First-principles data

When Li4Sn2Se3STe2 (P1, #1) is calculated with r²SCAN, the K0 is 26 GPa.
When Sc2NiPtSb2 (P-4m2, #115) is calculated with PBEsol (remark: doubtful: the gap is so narrow that the bands may be crossed or inverted), the computed bandgap energy is 0.02 eV.
When Al3PSb2 (P3m1, #156) (keeping the Ga3PSb2 lattice) is calculated with HSE06 (remark: without LO-TO splitting), the ω_max(Γ) is 429 1/cm.
When Ga2Al2B3As7 (I-4m2, #119) is calculated with r²SCAN, the cell parameter a is 3.707 Å, the c is 38.07 Å, the ρ is 4.763 g/cc and the average nearest-neighbor distance is 2.254 Å.
We ran HSE06 on ScZrTi2P2 (I4mm, #107) and found that its atomic volume is 16.3 Å^3/atom.
When Sc3GaN4 (Pmmm) (+0.8% biaxial strain in the (010) plane) is calculated with PBEsol0, the computed lowest direct band-gap energy E_dir is 2.164 eV.
We ran LAK on BeCu2 (I4/mmm, #139) and found that its computed bandgap energy is 0.00 eV.
When Ag2Al2Se3Te (C2, #5) (-3% biaxial strain parallel to (001), zero out-of-plane strain) is calculated with PBEsol (remark: without LO-TO splitting), the ω_max(Γ) is 380 1/cm.
When SrZnCdF6 (P312) (+2% biaxial strain in the (0001) plane) is calculated with AM05, the atomic volume is 15.7 Å^3/atom.
We ran DD-r2SCANH on Sr2NH (P-3m1) and found that its computed bandgap energy is 2.95 eV.
We ran GW (G0W0@r2SCAN) on Ba4SrAu2O8 (I4/mmm, #139) and found that its computed bandgap energy is 3.02 eV.
When K2AlGaTe4 (I-42m, #121) is calculated with HSE06, the Debye temperature from elastic wave velocities is 169.9 K.
We ran HSE06 on Na5PS (P4/mmm, #123) and found that its ΔEf is -0.67 eV/atom.
When ordered Al2Se1.5S1.5 (P1, #1) is calculated with PBE0, the K0 is 32 GPa.
We ran DD-PBE0 on GaN (R3m) (-0.8% biaxial strain in the (0001) plane) and found that its computed lowest direct band-gap energy E_dir is 3.300 eV. When unstrained GaN (hexagonal, P63mc) is measured, the band gap is 3.45 eV.
When ordered SrS0.25Se0.75 (Pmmm, #47) is calculated with WC, the ΔEf is -2.26 eV/atom.
When Ga2Al2Te3O3 (Cm, #8) is calculated with rVV10, the ΔEf is -1.30 eV/atom.
We ran r²SCAN on Ba2AgGa (R3m, #160) and found that its ρ is 4.457 g/cc, its average nearest-neighbor distance is 3.093 Å, its cell parameter a is 4.756 Å, its c is 25.80 Å and its average distance from the Ag site to its 3 nearest neighbors is 2.746 Å.
When full-Heusler ZrNi2Sn is calculated with r²SCAN, the computed bandgap energy is 0.00 eV. Measurements on it find a band gap of 0 eV (Heusler, a metal, no gap).
When Ti3AsN2 (P63/mmc, #194) is calculated with PBEsol, the c33 is 352.0 GPa, the c44 is 151.9 GPa, the ν (Hill average) is 0.267, the longitudinal sound velocity vl (polycrystalline) is 7.940 km/s, the S-wave velocity of the polycrystalline material is 4.474 km/s and the Debye temperature from elastic wave velocities is 658.4 K.
When Mo3Al (Cmcm, #63) is calculated with PBEsol, the Debye temperature from elastic wave velocities is 367.6 K.
When LaRhF6 (R-3, #148) is calculated with PBEsol+DMFT, the long-time d-shell moment in the paramagnet (maximum over sites) is 0.000 μB and the max. instantaneous d moment is 0.782 μB.
When ScCo2NiC (P4/mmm, #123) is calculated with r2SCAN+rVV10, the electronic density of states near the Fermi level (within about 0.4 eV) is 0.628 states/eV per atom.
When La2RuAgC (P4/mmm, #123) is calculated with r²SCAN, the ΔEf is -0.34 eV/atom.